Simulation summary

At the ωB97M(2)//PBE0-D3(BJ) level, the gas-phase reaction Co(CO)3(NO) → Co(CO)2(NO) + CO (remark: the same calculation in ωB97M-V missed its lab check; far from the other functionals) shows a 298 K enthalpy of reaction of 267.2 kJ/mol.
At the CCSD(T)//PBE0-D3(BJ) level, the gas-phase reaction SnMe3(tBu) → SnHMe3 + Me2C=CH2 (remark: not checked against measurements) shows a molar enthalpy of reaction, Δ_rH_m, at 298 K of 88.4 kJ/mol.
According to ωB97M(2)//PBE0-D3(BJ), the gas-phase reaction B(OtBu)3 + H2S → B(OtBu)2(SH) + tBuOH (remark: not checked against measurements) has a molar enthalpy of reaction, Δ_rH_m, at 298 K of 67.3 kJ/mol.
According to rev-vdW-DF2//PBE0-D3(BJ), the gas-phase reaction NbBr4 → NbBr3 + Br (remark: not checked against measurements) has a 298 K enthalpy of reaction of 361.2 kJ/mol.
At the PBE0-D3(BJ) level, the gas-phase reaction Al(C2H5)2(MeCp) → Al(C2H5)2 + MeCp (remark: not checked against measurements) shows a 298 K enthalpy of reaction of 319.7 kJ/mol and a ΔS_rxn (298 K, 1 bar) of 206 J/(mol K).
At the ωB97M(2)//PBE0-D3(BJ) level, the gas-phase reaction Al(NiPr2)3 → AlH(NiPr2)2 + iPrN=CMe2 (remark: not checked against measurements) shows a molar enthalpy of reaction, Δ_rH_m, at 298 K of 125.4 kJ/mol.
According to CCSD(T)//ωB97X-D3(BJ), the gas-phase insertion WCl5 + SiF2 → W(SiClF2)Cl4 (remark: the same calculation in ωB97M-V missed its lab check on transition metals' reaction enthalpies; strong spin-orbit coupling is left out) has a H(products) − H(reactants) at 298 K of -148.0 kJ/mol.
According to ωB97M-V//PBE0-D3(BJ), the gas-phase reaction SiH3CH3 → CH3 + SiH3 (remark: not checked against measurements) has a 298 K enthalpy of reaction of 377.2 kJ/mol.
At the r2SCAN-D4//ωB97X-D3(BJ) level, the homogeneous gas-phase protolytic reaction between RhCl(PF3)2 and CH3OH producing Rh(CH3O)(PF3)2 and HCl (remark: the same calculation in ωB97M-V missed its lab check on transition metals' reaction enthalpies) shows a H(products) − H(reactants) at 298 K of 51.9 kJ/mol.
According to r2SCAN-D4//PBE0-D3(BJ), the gas-phase reaction Cd(OEt)2 → CdH(OEt) + MeCHO (remark: not checked against measurements) has a molar enthalpy of reaction, Δ_rH_m, at 298 K of 53.3 kJ/mol.
At the RPBE//PBE0-D3(BJ) level, the gas-phase reaction AlH2(CH3) → AlH(CH3) + H (remark: not checked against measurements) shows a 298 K enthalpy of reaction of 324.7 kJ/mol.
At the ωB97M-V//ωB97X-D3(BJ) level, the gas-phase insertion SnCl4 + SiF2 → Sn(SiClF2)Cl3 shows a H(products) − H(reactants) at 298 K of -159.9 kJ/mol, a reaction Gibbs energy ΔrG at 100 °C and 1 bar of -103.0 kJ/mol, a reaction Gibbs energy ΔrG at 200 °C and 1 bar of -86.9 kJ/mol, a reaction Gibbs energy ΔrG at 300 °C and 1 bar of -70.8 kJ/mol and a reaction Gibbs energy ΔrG at 400 °C and 1 bar of -54.7 kJ/mol.
At the r2SCAN-D4//PBE0-D3(BJ) level, the gas-phase reaction B(OEt)3 + HF → BF(OEt)2 + EtOH (remark: not checked against measurements) shows a molar enthalpy of reaction, Δ_rH_m, at 298 K of -14.6 kJ/mol.
At the PBE0-D3(BJ)//ωB97X-D3(BJ) level, the gas-phase ligand exchange Si(CH3)4 + Zn(C2H5)2 → Si(CH2CH3)(CH3)3 + Zn(C2H5)(CH3) (remark: not checked against measurements) shows a H(products) − H(reactants) at 298 K of -8.7 kJ/mol.
According to CCSD(T)//PBE0-D3(BJ), the gas-phase reaction Ti(N(CH3)2)2Cl2 → Ti(CH3NCH2)(N(CH3)2)Cl2 + H (remark: not checked against measurements) has a 298 K enthalpy of reaction of 342.6 kJ/mol.
According to r2SCAN-D4//ωB97X-D3(BJ), the homogeneous gas-phase protolytic reaction between Ga(C2H5)3 and CH3OH producing Ga(C2H5)2(CH3O) and C2H6 has a H(products) − H(reactants) at 298 K of -99.9 kJ/mol.
According to CCSD(T)//ωB97X-D3(BJ), the gas-phase ligand exchange TaF5 + SiH2I2 → TaF4I + SiH2FI (remark: not checked against measurements) has a H(products) − H(reactants) at 298 K of -7.8 kJ/mol.
According to PBE0-D3(BJ), the gas-phase reaction SnH3(tBu) → SnH4 + Me2C=CH2 (remark: not checked against measurements) has a molar enthalpy of reaction, Δ_rH_m, at 298 K of 87.9 kJ/mol and a ΔS_rxn at 298 K and 1 bar of 150 J/(mol K).
According to ωB97M(2)//PBE0-D3(BJ), the gas-phase reaction Ti(OEt)4 + HF → TiF(OEt)3 + EtOH (remark: not checked against measurements) has a molar enthalpy of reaction, Δ_rH_m, at 298 K of -44.8 kJ/mol.
According to PBE0-D3(BJ)//ωB97X-D3(BJ), TiF4 + HN(CH3)2 → Ti(N(CH3)2)F3 + HF (protonolysis, gas phase) (remark: the same calculation in ωB97M-V missed its lab check on transition metals' reaction enthalpies) has a H(products) − H(reactants) at 298 K of 65.8 kJ/mol.
At the r2SCAN+rVV10//PBE0-D3(BJ) level, the gas-phase reaction WOF → WF + O (remark: not checked against measurements) shows a 298 K enthalpy of reaction of 751.3 kJ/mol.
According to CCSD(T)//ωB97X-D3(BJ), Al(CH3)3 + CH3CH(CH3)OH → Al(CH3CH(CH3)O)(CH3)2 + CH4 (protonolysis, gas phase) has a H(products) − H(reactants) at 298 K of -149.2 kJ/mol.
At the rev-vdW-DF2//PBE0-D3(BJ) level, the gas-phase reaction Co(iPr-dad)2 → Co(CH3CH(CH3)NCHCHNH)(iPr-dad) + CH3CHCH2 (iPr-dad: 1,4-diisopropyl-1,4-diazabutadiene) (remark: not checked against measurements) shows a 298 K enthalpy of reaction of 83.0 kJ/mol.
At the r2SCAN-D4//PBE0-D3(BJ) level, the gas-phase reaction Ba(Me-amd)2 + H2O → Ba(OH)(Me-amd) + HMe-amd (Me-amd: N,N'-dimethylacetamidinato) (remark: not checked against measurements) shows a molar enthalpy of reaction, Δ_rH_m, at 298 K of 7.3 kJ/mol.
At the PW6B95-D3(BJ)//ωB97X-D3(BJ) level, the gas-phase reaction Si(CH3)3(N(CH3)2) + Si(O)(OSiH3)2 → Si(CH3)3(OSi(OSiH3)2(N(CH3)2)) (second reactant: a molecular model of a silanone, which is an Si=O; surface modeled: silica) (remark: not checked against measurements) shows a H(products) − H(reactants) at 298 K of -333.3 kJ/mol.
According to PW6B95-D3(BJ)//ωB97X-D3(BJ), the addition WOCl4(g) + SiH2Cl2(g) → W(SiH2ClO)Cl5(g) (remark: not checked against measurements) has a H(products) − H(reactants) at 298 K of -8.1 kJ/mol.
At the CCSD(T)//PBE0-D3(BJ) level, the gas-phase reaction MoO2(acac)2 + H2 → MoO2H(acac) + Hacac (acac: acetylacetonato) (remark: not checked against measurements) shows a molar enthalpy of reaction, Δ_rH_m, at 298 K of 119.8 kJ/mol.
According to ωB97M(2)//PBE0-D3(BJ), the gas-phase reaction CH3C(CH2)CCH → CH2C(CH2)CCH + H (remark: not checked against measurements) has a 298 K enthalpy of reaction of 376.6 kJ/mol.
At the PBE0-D3(BJ) level, the gas-phase reaction MgH2 + NH3 → MgH(NH2) + H2 (remark: not checked against measurements) shows a molar enthalpy of reaction, Δ_rH_m, at 298 K of -40.5 kJ/mol and a ΔS_rxn at 298 K and 1 bar of -5 J/(mol K).
According to CCSD(T)//PBE0-D3(BJ), the gas-phase reaction BCl3 + H2O → BCl2(OH) + HCl has a molar enthalpy of reaction, Δ_rH_m, at 298 K of -56.9 kJ/mol.
At the RPBE//PBE0-D3(BJ) level, the gas-phase reaction CH3C(CH2)NH2 → CH3CCH + NH3 (remark: not checked against measurements) shows a 298 K enthalpy of reaction of 115.5 kJ/mol.
At the PW6B95-D3(BJ)//ωB97X-D3(BJ) level, the gas-phase reaction MoOCl4 + HOSiH2OSiH2OH → Mo(OSiH2OSiH2OH)(OH)Cl4 (second reactant: a molecular model of a pair of neighbouring silanols; surface modeled: silica) (remark: not checked against measurements) shows a H(products) − H(reactants) at 298 K of 6.2 kJ/mol.